Computed values

hydroxylated α-cristobalite SiO2(101) (single silanols, 4.9 OH/nm²), C atom (in C10H18HfNO; bonded to 3 H and C; one of 2 alike) of the adsorbed product of the step O-Hf(C5H5)(NMe2)2* + iPrOH → O-Hf(C5H5)(NMe2)(OiPr)* + HNMe2 (earlier: HfCp(NMe2)3 binds at O-H and loses NMe2 as HNMe2), surface concentration Γ = 0.61 nm⁻² / r²SCAN ΔSCF on r²SCAN+rVV10 geometries (remark: not checked against measurements; the product may have lower forms) / core-level C 1s binding-energy shift (relative to C bonded to 3 H and C in gaseous iPrOH): -0.52 eV / initial-state part of the C 1s shift (relative to C bonded to 3 H and C in gaseous iPrOH): 0.49 eV / final-state (screening) part of the C 1s shift (relative to C bonded to 3 H and C in gaseous iPrOH): -1.01 eV
bare Ru(0001), C atom (in CH3; bonded to 3 H, and to 3 Ru of the surface) of reacted ZnMe2 (split into CH3Zn (on Ru) and CH3 (on Ru)), coverage 0.99 per nm² / r²SCAN ΔSCF on r²SCAN+rVV10 geometries (remark: not checked against measurements; other products may be lower) / core-level C 1s binding-energy shift (relative to C bonded to 3 H and Zn in gaseous ZnMe2, after adding the adsorbate-free surface's work function): -0.43 eV / initial-state part of the C 1s shift (relative to C bonded to 3 H and Zn in gaseous ZnMe2, after adding the adsorbate-free surface's work function): 2.71 eV / final-state (screening) part of the C 1s shift (relative to C bonded to 3 H and Zn in gaseous ZnMe2, after adding the adsorbate-free surface's work function): -3.14 eV
amorphous HfO2 with 6.7 OH groups/nm², C atom (bonded to 3 H and Al; C-Al 1.96 Å) of intact adsorbed AlMe2Cl, surface concentration Γ = 0.84 nm⁻² / HSE06 ΔSCF on r²SCAN+rVV10 geometries (remark: not checked against measurements; one small patch, and a learned potential made the glass) / C 1s core-electron binding energy shift (ΔCEBE) relative to C attached to 3 H and Al in an isolated (CH3)2AlCl molecule: -2.36 eV
bare alpha-Al2O3 (0001), C atom (bonded to H and 2 C; one of 5 alike) of intact adsorbed aniline, surface concentration Γ = 0.73 nm⁻² / HSE06 ΔSCF on r²SCAN+rVV10 geometries (remark: not checked against measurements) / core-level C 1s binding-energy shift (relative to C bonded to H and 2 C in gaseous aniline, 1.39 and 1.39 Å from its heavy neighbours): 1.05 eV
clean Mo(110), C atom (in C3H9Si; bonded to 3 H and Si) of reacted SiMe3Cl (split into C3H9Si (on Mo) and Cl (on Mo)), surface concentration Γ = 0.89 nm⁻² / RPBE ΔSCF on r²SCAN+rVV10 geometries (remark: not checked against measurements; other products may be lower) / BE(C 1s) + Φ(adsorbate-free surface) − BE(C 1s, C bonded to 3 H and Si in SiMe3Cl gas): -1.81 eV
clean (100) surface of silicon with p(2×2) ordering of buckled dimers, C atom (bonded to O, and to Si of the surface) of intact adsorbed CO, surface concentration Γ = 0.85 nm⁻² / r²SCAN ΔSCF on r²SCAN+rVV10 geometries (remark: not checked against measurements; less sure, as electrons probably drifted into a level that the hole pulls down) / C 1s core-level shift (CLS) from the line of C bound to O in gas-phase CO: -4.54 eV / core-hole screening part of the C 1s CLS relative to C bonded to O in an isolated CO molecule: -6.26 eV